Within transition-state theory on RPBE//r2SCAN+rVV10, the reaction O-AlMe2* + NH2 → O-AlMe(CH2)* + NH3 (hydrogen abstraction by a radical; following O-H* + AlMe3 → O-AlMe2* + CH4; the grafted Al is bonded to one O and one OH of the surface) on α-cristobalite SiO2(101) with 4.9 single silanols per nm² (1.63 nm² cell) (remark: not checked against measurements; depends by tenths of an eV on whether the radical is hydrogen-bonded; depends on whether the radical takes a hydrogen bond) is found to have a log10 of the reaction rate per free site (s⁻¹) from the gas phase at 1 Torr and 100 °C of 2.6, a log10 of the reaction rate per free site (s⁻¹) from the gas phase at 1 Torr and 200 °C of 2.5, a log10 of the reaction rate per free site (s⁻¹) from the gas phase at 1 Torr and 300 °C of 2.6 and a log10 of the reaction rate per free site (s⁻¹) from the gas phase at 1 Torr and 400 °C of 2.6.

The reaction H2S(g) → SH* + H* (dissociative adsorption) at the two atoms of one dimer (bare Si and bare Si) on Si(001)-(2×1):H surface, apart from the reacting sites (surface cell area 2.36 nm²) was studied in transition-state theory on RPBE//r2SCAN+rVV10 (remark: r2SCAN+rVV10 missed its lab check on barriers), where its log10 of the reaction rate per free site in s⁻¹ from the gas at 1 Torr and 600 °C equals 3.2, its log10 of the reaction rate per free site in s⁻¹ from the gas at 1 Torr and 800 °C equals 3.0 and its log10 of the reaction rate per free site in s⁻¹ from the gas at 1 Torr and 1000 °C equals 3.0.